First-principles data

According to PBEsol ΔSCF on r2SCAN+rVV10 geometries, a C atom (bonded to 3 H and Si) of intact adsorbed SiMe3Cl on (0001)-oriented AlN with three-quarters of a monolayer of fluorine atoms, referenced to the topmost aluminum layer (coverage 1.00 per nm²) (remark: not checked against measurements; the slab has an unscreened polarization field; at best metastable, as a reacted form is lower; a bond of the surface opens) has a C 1s core-electron binding energy shift (ΔCEBE) from the C site with 3 H and one Si as bonded neighbours in an isolated SiMe3Cl molecule of 0.60 eV. According to r2SCAN ΔSCF on r2SCAN+rVV10 geometries, a C atom (in C5HF6O2; bonded to H and 2 C) of reacted hexafluoroacetylacetone (enol) (split into C5HF6O2 (on Ga and N) and H (on N)) on clean GaN(10-10) (coverage 1.01 per nm²) (remark: not checked against measurements; other products may be lower) has a C 1s binding energy minus that of C attached to H and 2 C in gas-phase hexafluoroacetylacetone of -2.41 eV, an initial-state part of the C 1s shift (relative to C bonded to H and 2 C in gaseous Hhfac) of -0.71 eV and a final-state (screening) part of the C 1s shift (relative to C bonded to H and 2 C in gaseous Hhfac) of -1.70 eV.